Ga2O3 (amorphous), Ga atom (bonded to 5 O; 1.99 Å from the defect) at an O vacancy (charge +2; the missing O was bonded to 3 Ga; nearest metals Ga at 1.4 Å, Ga at 2.0 Å, Ga at 2.3 Å, Ga at 2.7 Å and Ga at 3.3 Å)
functional: DFT (r2SCAN)
remark: not checked against measurements; a learned potential made the glass; without the cell's charged background, about 0.2 eV higher per unit of positive charge; with the core hole its sign may differ
ΔEB(Ga 1s, initial state) with respect to the pristine-film Ga average: -0.18 eV
initial-state Ga 1s core-level binding energy shift relative to the same atom in the defect-free structure: -0.15 eV

non-crystalline In–Ga–Zn oxide with [In]:[Ga]:[Zn] = 2:3:1, Ga atom (bonded to 4 O; 3.90 Å from the defect) (the lower in shift of 2 such) at an O vacancy (charge 0; the missing O was bonded to 1 In and 2 Ga; nearest metals Ga at 1.7 Å, Ga at 1.8 Å, In at 2.6 Å, In at 3.2 Å and Zn at 3.5 Å)
functional: DFT (r2SCAN)
remark: not checked against measurements; a learned potential made the glass; with the core hole its sign may differ
ΔEB(Ga 1s, initial state) with respect to the pristine-film Ga average: -0.18 eV
initial-state Ga 1s core-level binding energy shift relative to the same atom in the defect-free structure: 0.00 eV

amorphous Ga-Zn oxide (Ga:Zn = 1:1), Ga atom (bonded to 4 O; 3.99 Å from the defect) at interstitial H (charge +1; as a hydroxyl; nearest metals Ga at 2.4 Å, Zn at 2.6 Å, Zn at 2.6 Å, Ga at 2.6 Å and Zn at 2.7 Å)
functional: DFT (r2SCAN)
remark: not checked against measurements; a learned potential made the glass; without the cell's charged background, about 0.2 eV higher per unit of positive charge; with the core hole its sign may differ
ΔEB(Ga 1s, initial state) with respect to the pristine-film Ga average: 0.28 eV
initial-state Ga 1s core-level binding energy shift relative to the same atom in the defect-free structure: 0.04 eV

amorphous In-Ga-O with In:Ga = 1:5, Ga atom (bonded to 4 O; to 5 O without the defect; 3.45 Å from the defect) at an O vacancy with two H 4.0 and 5.8 Å away (charge +2; as one H on metal and a hydroxyl; the missing O was bonded to 3 Ga; the metals nearest to the vacant site are Ga at 2.1 Å, Ga at 2.2 Å, Ga at 2.6 Å, Ga at 2.8 Å and Ga at 3.0 Å)
functional: DFT (r2SCAN)
remark: not checked against measurements; a learned potential made the glass; includes a lasting rearrangement of the glass; without the cell's charged background, about 0.2 eV higher per unit of positive charge; with the core hole its sign may differ
ΔEB(Ga 1s, initial state) with respect to the pristine-film Ga average: 0.04 eV
initial-state Ga 1s core-level binding energy shift relative to the same atom in the defect-free structure: 0.33 eV

amorphous Ga-Zn-O with Ga:Zn = 2:1, Ga atom (bonded to 4 O; 2.33 Å from the defect) at interstitial H (charge -1; as a hydroxyl; nearest metals Ga at 2.3 Å, Zn at 2.4 Å, Ga at 2.5 Å, Ga at 2.5 Å and Zn at 2.7 Å)
functional: DFT (r2SCAN)
remark: not checked against measurements; a learned potential made the glass; metals trap two of the electrons; includes a lasting rearrangement of the glass; without the cell's charged background, about 0.2 eV higher per unit of positive charge; with the core hole its sign may differ
ΔEB(Ga 1s, initial state) with respect to the pristine-film Ga average: 0.24 eV
initial-state Ga 1s core-level binding energy shift relative to the same atom in the defect-free structure: 0.74 eV

non-crystalline In–Ga–Zn oxide with [In]:[Ga]:[Zn] = 1:2:1, Ga atom (bonded to 5 O; 3.12 Å from the defect) at interstitial H (charge +1; as a hydroxyl; nearest metals Ga at 2.5 Å, In at 2.7 Å, In at 3.0 Å, Zn at 3.0 Å and Ga at 3.1 Å)
functional: DFT (r2SCAN)
remark: not checked against measurements; a learned potential made the glass; without the cell's charged background, about 0.2 eV higher per unit of positive charge; with the core hole its sign may differ
ΔEB(Ga 1s, initial state) with respect to the pristine-film Ga average: 0.07 eV
initial-state Ga 1s core-level binding energy shift relative to the same atom in the defect-free structure: 0.16 eV

non-crystalline In–Ga–Zn oxide with [In]:[Ga]:[Zn] = 3:2:1, Ga atom (bonded to 5 O; 3.46 Å from the defect) at an O vacancy holding one H (charge +1; as H on metal; the missing O was bonded to 3 In and 1 Ga; nearest metals In at 2.1 Å, In at 2.3 Å, In at 2.3 Å, Ga at 2.4 Å and Ga at 3.7 Å)
functional: DFT (r2SCAN)
remark: not checked against measurements; a learned potential made the glass; without the cell's charged background, about 0.2 eV higher per unit of positive charge; with the core hole its sign may differ
ΔEB(Ga 1s, initial state) with respect to the pristine-film Ga average: 0.12 eV
initial-state Ga 1s core-level binding energy shift relative to the same atom in the defect-free structure: 0.07 eV

amorphous In-Ga oxide (In:Ga = 2:1), Ga atom (neighbours O at 1.90, 1.97, 2.00, 2.00, 2.03 and 2.03 Å; nearest metal In at 2.87 Å), defect-free, quenched sample 3
functional: DFT (r2SCAN)
remark: not checked against measurements; a learned potential made the glass
ΔEB(Ga 1s, initial state) with respect to the pristine-film Ga average: -0.70 eV

amorphous InGaZnO4 of low density (5.24 g/cm³), Ga atom (bonded to 4 O; 2.83 Å from the defect) at an O vacancy (charge +2; the missing O was bonded to 1 In, 1 Ga and 1 Zn; nearest metals Ga at 2.4 Å, In at 2.5 Å, Zn at 2.6 Å, Ga at 2.8 Å and Zn at 3.3 Å)
functional: DFT (r2SCAN)
remark: not checked against measurements; a learned potential made the glass; without the cell's charged background, about 0.2 eV higher per unit of positive charge; with the core hole its sign may differ
ΔEB(Ga 1s, initial state) with respect to the pristine-film Ga average: 0.54 eV
initial-state Ga 1s core-level binding energy shift relative to the same atom in the defect-free structure: 0.16 eV

amorphous Ga-Zn-O with Ga:Zn = 5:1, Ga atom (bonded to 5 O; 3.85 Å from the defect) at an O vacancy (charge 0; the missing O was bonded to 3 Ga; nearest metals Ga at 1.5 Å, Ga at 1.7 Å, Ga at 2.9 Å, Ga at 3.0 Å and Zn at 3.5 Å)
functional: DFT (r2SCAN)
remark: not checked against measurements; a learned potential made the glass; with the core hole its sign may differ
ΔEB(Ga 1s, initial state) with respect to the pristine-film Ga average: -0.01 eV
initial-state Ga 1s core-level binding energy shift relative to the same atom in the defect-free structure: -0.07 eV

amorphous In-Ga oxide (In:Ga = 1:1), Ga atom (bonded to 5 O; to 4 O without the defect; 3.61 Å from the defect) at interstitial H (charge -1; as H on metal; nearest metals Ga at 1.5 Å, Ga at 1.7 Å, Ga at 2.9 Å, In at 3.0 Å and In at 3.3 Å)
functional: DFT (r2SCAN)
remark: not checked against measurements; a learned potential made the glass; usually not the lowest form at this charge; without the cell's charged background, about 0.2 eV higher per unit of positive charge; with the core hole its sign may differ
ΔEB(Ga 1s, initial state) with respect to the pristine-film Ga average: -0.04 eV
initial-state Ga 1s core-level binding energy shift relative to the same atom in the defect-free structure: 0.09 eV